First-principles data

[r2SCAN+U] Ni4Ta2O9 (P-3c1, #165): MFP above which phonons contribute half of κ_L at room temperature from the Boltzmann transport equation with r²SCAN+U = 83.5 nm, 4-phonon to total scattering rate ratio τ_4ph⁻¹/τ_tot⁻¹ for heat-carrying modes (phonon BTE, r2SCAN+U, 300 K) = 4.7 %
[DFT (r2SCAN)] BaRu3Ge2(20-21) (P6/mmm, #191): surface energy per unit area = 1.32 J m-2
[hybrid DFT (HSE06)] Na2SnS3 (C2/m): calculated band gap E_g = 2.54 eV
[DFT (LDA)] ErHg2Cd (Fm-3m, #225) (remark: 4f moments left out): net spin moment = 0.00 Bohr magnetons per atom
[DFT (r2SCAN)] CuBe3Al2 (P63/mmc, #194): Allen–Dynes logarithmic average frequency = 35.1 meV, defect-free London length λ_L with the r2SCAN functional = 43 nm, r2SCAN superconducting coherence length in the clean limit = 1561 nm, λ⟨ω²⟩ (r2SCAN) = 768 meV²
[r2SCAN+U+rVV10] CaCuO2 (P4/mmm): maximum atomic magnetic moment μ_max = 0.55 μ_B, magnetic polarization J = 0.00 T, energy gain of the FM state over the most stable alternative spin configuration = -147 meV per magnetic atom; vs lab value: ordered moment 0.51 μB (for Cu)
[DFT (r2SCAN)] Hg2BeTe3 (Cc, #9): net spin moment = 0.00 Bohr magnetons per atom
[hybrid DFT (HSE06)] GeSb2Te (R3m, #160): calculated minimum direct energy gap = 0.90 eV
[DFT (r2SCAN)] LiMn4Ge3Te8 (P4mm): volume = 29.0 A^3/atom
[r2SCAN+rVV10] AgBi4Cu3O4S4 (P-42m, #111): density = 8.46 g/cm^3, energy relative to competing phases = 17 meV atom⁻¹, atomisation energy per atom = 3.87 eV per atom
[DFT (r2SCAN)] ScAlTeO6 (P42nm, #102): net spin moment = 0.00 Bohr magnetons per atom
[HSE06+TS (on r2SCAN+D4's structures)] 2H-WS2 (P63/mmc), scheme: MBD-FI, parts: layers: HSE06+TS exfoliation energy = 34.3 meV Å⁻²
[Boltzmann equation in PET-MAD, on a structure that the potential relaxed and DFT didn't, with K's mass set to 85.5] KAl3SnP4 (P3m1), temperature: 300, mass of: K, mass: 85.5: average κ_L at room temperature (MLIP, BTE, one element's mass modified) = 8.57 W m-1 K-1, largest eigenvalue of the κ_l tensor at room temperature (Peierls–Boltzmann equation, machine-learned force field, mass of one species rescaled) = 11.73 W m-1 K-1, lowest directional κ_L at room temperature from the phonon Boltzmann transport equation using a machine-learning interatomic potential, with one element's mass modified = 2.25 W m-1 K-1, κ_L,max/κ_L,min at room temperature with the mass of one element altered (MLIP, BTE) = 5.20, average κ_L at room temperature without isotope scattering (MLIP, BTE, one element's mass altered) = 8.77 W m-1 K-1, mean relative phonon linewidth at room temperature (BTE, machine-learning potential, one element's mass changed) = 0.70 %
[r2SCAN, for the best-conducting or the mean polarisation] Cs8AlO4 (I-42m, #121), wavelength: 555, thickness: 200: lowest plasmon energy for the most conductive or the average polarisation = 1.50 eV, threshold energy for interband transitions to give ε″ = 1 (most conductive or averaged polarisation) = 5.10 eV
[DFT (r2SCAN)] Ba6NiIn2 (P21/c, #14): shear modulus = 6 GPa, modulus of elasticity = 15 GPa
[DFT (r2SCAN)] zinc-blende beryllium sulfide (F-43m, #216): phononic thermal conductivity κ_ph parallel to the crystallographic a axis at room temperature from the BTE at the r2SCAN level = 149.78 W m-1 K-1, lattice contribution to the thermal conductivity along b at room temperature (Boltzmann transport, r2SCAN meta-GGA) = 149.78 W m-1 K-1, lattice thermal conductivity along [001] at room temperature obtained by solving the BTE with r2SCAN force constants = 149.78 W m-1 K-1, phonon MFP at 50% of cumulative κ_L at room temperature from the Boltzmann transport equation with r2SCAN = 153.5 nm, average LTC at room temperature excluding isotope scattering, from r2SCAN Boltzmann transport calculations = 162.37 W m-1 K-1, relative weight of four-phonon processes in the scattering of heat-conducting phonons at room temperature (r2SCAN Boltzmann transport) = 5.2 %